First-principles data

At the HSE06@PBE level, a (010) slab of Cd2ZnTe3 (No. 44) (13.5-Å-thick slab) shows an electron affinity of 3.51 eV. According to r2SCAN+rVV10, a (11-20) slab of wurtzite cadmium(II) sulfide (No. 186) (10.3-Å-thick slab) has an electron affinity of 4.19 eV. Experiment gives CdS (P63mc) an electron affinity of 4.5 eV. At the PBE+D3 level, a (11-20) slab of ordered Cd0.5Hg0.5S0.5Se0.5 (No. 160) (4.3-Å-thick slab) shows an electron affinity of 3.64 eV. According to LDA+U, a sheet of MnS2 (P-1) (2 layers) has an electron affinity of 5.45 eV.